Q: What does HSE06 give for oxygen-vacancy–sulfur complex near the amorphous SiO<sub>2</sub>/amorphous InGaZnO<sub>4</sub> interface (model no. 2) (depth in a-InGaZnO<sub>4</sub> = 0.5 Å, relative to interface 1) (remark: one site in one model; a metastable level; the glass itself may hold the carrier; includes a wider rearrangement of the stack; this method missed its lab check)?
A: The transition level above valence band of amorphous InGaZnO4 (+2/+1) is 2.00 eV and the transition level above valence band of amorphous InGaZnO4 (+1/0) is 0.73 eV.

Q: What does r2SCAN give for interstitial H near the interface of amorphous Al2O3 on amorphous InGaZnO4 (1.7 Å into the amorphous InGaZnO4 from interface 2, bonded to 1 O at charge +1, bonded to 1 In at charge -1) (remark: one site in one model; one charge is only metastable; the glass itself may hold the carrier; the same calculation in HSE06 missed its lab check)?
A: The transition level above valence band of amorphous InGaZnO4 (+1/-1) is 2.39 eV.